With DFT (r2SCAN), we obtain for the (01-11) surface plane of As₂Cu₂Zr [P-3m1] a surface energy of 0.6 J/m2.
With DFT (r2SCAN), we obtain for the (110) surface of MgIr2Al [Fm-3m] a surface energy of 2.3 J/m2.
With DFT (r2SCAN), we obtain for the (10-1) surface of Li3Ca2PN4 [P21] a surface energy of 1.0 J/m2.
Calculations on the (3 1 -1) surface plane of Hf₂N₃Y₂ [C2/m] with DFT (r2SCAN) yield a surface energy of 1.3 J/m2.
Calculations on the (10-11) surface plane of BiRh₂ [P6₃/mmc] with r²SCAN+rVV10 (remark: perhaps lowered by a distortion) yield a surface energy of 1.3 J/m2.
Calculations on the (2 0 1) surface plane of AgKSnTe₂ [Pnma] with r²SCAN+rVV10 yield a surface energy of 0.3 J/m2.
With DFT (r2SCAN), we obtain for the (0 0 1) surface plane of Al₄CuGe₂Na₂Pt [P4mm] a surface energy of 0.8 J/m2.
Calculations on the (2 1 1) surface plane of Be₂InN₅Si₂ [C2] with DFT (r2SCAN) (remark: may be polar) yield a surface energy of 2.4 J/m2.
Calculations on the (1 0 0) surface plane of GaNi₃Si₅ [Imm2] (NSP calculation) with DFT (r2SCAN) yield a surface energy of 1.4 J/m2.
Calculations on the (10-11) surface plane of Ba₄NiO₆ [R-3c] (NSP calculation) with r²SCAN+rVV10 yield a surface energy of 1.0 J/m2.
With DFT (r2SCAN), we obtain for the (30-31) surface plane of Au₃BaPt₂ [P6/mmm] a surface energy of 1.0 J/m2.
Calculations on the (1 0 2) surface plane of C₂WY [Pnma] with DFT (r2SCAN) yield a surface energy of 1.9 J/m2.
With DFT (r2SCAN), we obtain for the (1 0 -1) surface plane of Ba₁₂Ca₇GeMo₈O₄₈Sr₄ [Cm] (remark: perhaps lowered by a distortion) a surface energy of 1.0 J/m2.
Calculations on the (111) surface of Sc2Si3 [Cmcm] with DFT (r2SCAN) yield a surface energy of 0.9 J/m2.
Calculations on the (0001) surface plane of SbTe₂ [P-3m1] with r²SCAN+D4 yield a surface energy of 0.2 J/m2.
Calculations on the (0 0 1) surface plane of Co₂ScSi₂Ti [P2₁/m] with DFT (r2SCAN) yield a surface energy of 1.6 J/m2.
With DFT (r2SCAN), we obtain for the (10-11) surface of Ho2ScHfRe6Os2 [P3m1] a surface energy of 2.6 J/m2.
With DFT (r2SCAN), we obtain for the (0 1 1) surface plane of Ag₁₃Zn₂ [P-1] a surface energy of 1.0 J/m2.
With r²SCAN+rVV10, we obtain for the (1 0 -1) surface plane of Cl₄I₂K₂PbSn [P2₁/c] a surface energy of 0.2 J/m2.
With DFT (r2SCAN), we obtain for the (1 0 0) surface plane of Be₂Ta [Fd-3m] a surface energy of 2.8 J/m2.
With r²SCAN+rVV10, we obtain for the (21-30) surface of 2H-AuAlO2 [P63/mmc] a surface energy of 1.6 J/m2.
Calculations on the (100) surface of Ag7Hg(AsO4)(SO4)Te2 [P21] with DFT (r2SCAN) yield a surface energy of 0.4 J/m2.
Calculations on the (1 1 -1) surface plane of Ba₃GaN₃ [C2/m] with DFT (r2SCAN) yield a surface energy of 0.5 J/m2.
Calculations on the (0 1 0) surface plane of BeSe₂Zn [Pmc2₁] with DFT (r2SCAN) yield a surface energy of 0.4 J/m2.
With r²SCAN+rVV10, we obtain for the (100) surface of In4GaAs5 [I-4m2] a surface energy of 0.7 J/m2.
With DFT (r2SCAN), we obtain for the (0 1 3) surface plane of CaHf₄O₉ [P-1] a surface energy of 1.2 J/m2.
Calculations on the (1 0 1) surface plane of Mo₂NbO₆ [P4₂/mnm] with DFT (r2SCAN) yield a surface energy of 1.6 J/m2.
Calculations on the (10-12) surface plane of Al₂CHg₃ [P6₃/mmc] with DFT (r2SCAN) yield a surface energy of 0.6 J/m2.
With r²SCAN+U+rVV10, we obtain for the (1 2 1) surface plane of inverse spinel copper(II) gallate [Imma] a surface energy of 1.6 J/m2.
With DFT (r2SCAN), we obtain for the (1 0 1) surface plane of Al₄InN₅ [P2₁] a surface energy of 2.2 J/m2.
Calculations on the (1 0 3) surface plane of lanthanum copper oxytelluride [P4/nmm] with DFT (r2SCAN) yield a surface energy of 0.7 J/m2.
With DFT (r2SCAN), we obtain for the (0001) surface plane of zirconium monotelluride [P-3m1] a surface energy of 0.1 J/m2.